Computed values

crystal  space group  case  theory  remark  total spin magnetic moment of the cell [μB]
Ru$_4$IrCo$_9$  No. 156  Mn-for-Co substitution (MnCo) (site 2 of 9), 11.1% Mn substitution  GGA-PBEsol  doubtful  9.357